First-principles data

crystal; space group; system; method; result
NbTaC2 (niobium tantalum carbide); R-3m, no. 166; keeping the NbVC2 lattice; GGA-PBE; computed band-gap energy 0.00 eV
Hf5Co4Ni intermetallic; P4/mmm, no. 123; (001) plane strained biaxially by +3%, remaining dimensions unchanged; PET-OMat-S (machine-learned potential); "E_strained − E_unstrained 27.36 meV atom⁻¹; average in-plane stress (tensile positive) 8.872 GPa"